crystal	space group	functional	heat of formation [eV atom⁻¹]
Pb2FeGe2O7	P-421m, tetragonal	PBE+U	-1.9